Computed values

formula, system, functional, remark, result
amorphous SiCN:H with a hydrogen content of 21 at.% (simulation cell Si46N32C26H28), "reaction Si-N + H2O → Si-OH + H-N of one molecule with one Si-N bond, at one 1.81 Å bond picked as typical, with the attacked Si bonded to 3 N and 1 C, and the leaving N to 3 Si at angles of 113° and 121° to the bond, before the molecule comes", r2SCAN+rVV10, the glass is a bond-switching model, Bader charge of the attacked Si 3.02 e; Bader charge of the leaving N -2.28 e
α-quartz SiO2(0001) with a surface F density of 9.7 nm⁻², "etch step (*O)SiF3 + HF(g) + HF(g) → *OH + HF(g) + SiF4(g) (HF breaking the last Si-O back bond, with a second HF as the proton's relay; once the site has reacted with 1 HF), 1.44 nm² surface cell", HSE06-D3(BJ)//r2SCAN+rVV10, "not checked against measurements; a lower adsorbed state, with the proton already passed, may exist", co-adsorption energy of both molecules before reaction (negative if bound) -0.55 eV
"c-ZrO2 (110) slab in vacuum (Fm-3m, 8 cation layers)", 3 H2O adsorbed on each surface per 36 Å² cell, r2SCAN+rVV10, "not checked against measurements; the film left that phase as it relaxed, and what it became depends on the search", "change from the bulk in the spacing between cation layers 1 and 2 (counted from the surface, mean of both faces) -3.9 %; change from the bulk in the spacing between cation layers 2 and 3 (counted from the surface, mean of both faces) 7.7 %; change from the bulk in the spacing between cation layers 3 and 4 (counted from the surface, mean of both faces) 1.2 %; change from the bulk in the spacing between cation layers 4 and 5 (counted from the surface, mean of both faces) 4.2 %"
F/Si(110) at a coverage of one F on every top-layer Si atom, "etch step (*Si)(*SiF)2SiF + MeOH(g) → (*Si)(*SiF)2Si(OCH3) + HF(g) (MeOH replacing F), 1.25 nm² surface cell", r2SCAN+rVV10, -, zero-point correction to the activation barrier (from the adsorbed state) -0.05 eV; zero-point correction to the transition-state energy (relative to the separated reactants) 0.02 eV; zero-point correction to the adsorption energy before reaction 0.06 eV; zero-point correction to the reaction energy (from the separated reactants to the separated products) -0.07 eV
an O vacancy near the interface of amorphous HfO2 on amorphous Al2O3, "1.9 Å into the amorphous HfO2 from interface 1, total charge +1, reaction: H in the O vacancy → the vacancy + H on a nearby anion", HSE06, one path at one site in one model; not checked against measurements, forward barrier 3.20 eV; reverse barrier 0.44 eV; reaction energy (final less initial state) 2.76 eV
interstitial N2 molecule in amorphous In-Ga-Zn oxide (In:Ga:Zn = 2:1:3), "at a site beside a void where it rests at charge 0 as an N2 molecule, with N bonded to In at 2.60 Å, and N bonded to Zn at 2.42 Å, Fermi level at the conduction band minimum, against N2 gas", HSE06 (relaxed in HSE06), a learned potential made the glass; not checked against measurements; without dispersion; one site in one model; includes a lasting rearrangement of the glass, formation energy (charge 0) 2.72 eV
amorphous form of InGaZnO4, "In atom (neighbours O at 1.99, 2.02, 2.07 and 2.23 Å; nearest metal Zn at 2.97 Å; 2.47 Å from the defect) at an O vacancy (charge +2; the missing O was bonded to 1 In, 1 Ga and 1 Zn; nearest metals Ga at 2.1 Å, Zn at 2.1 Å, In at 2.5 Å, Ga at 3.0 Å and Zn at 3.4 Å)", LAK on r2SCAN geometries, "such values missed their lab check, which had only other elements; a learned potential made the glass", quadrupole coupling C_Q of ¹¹⁵In 379 MHz; field-gradient asymmetry η 0.86
insertion reaction NbBr5 + SiCl2 → Nb(SiBrCl2)Br4 in the gas phase, -, ωB97M-V//ωB97X-D3(BJ), this method missed its lab check on transition metals' reaction enthalpies, reaction enthalpy at 298 K -138.0 kJ/mol; Gibbs energy of reaction at 100 °C and 1 bar -70.2 kJ/mol; Gibbs energy of reaction at 200 °C and 1 bar -51.1 kJ/mol; Gibbs energy of reaction at 300 °C and 1 bar -32.2 kJ/mol; Gibbs energy of reaction at 400 °C and 1 bar -13.3 kJ/mol